First-principles data

- MgCd3Zn2O6 (P3m1): r²SCAN wavenumber of the lowest-lying optical phonon at the Brillouin zone centre (negative if imaginary) 27.84 1/cm, average lattice thermal conductivity at room temperature 8.054 W/mK, κL perpendicular to c at room temperature 10.41 W/mK, directionally averaged lattice thermal conductivity at room temperature without isotope scattering 8.393 W/mK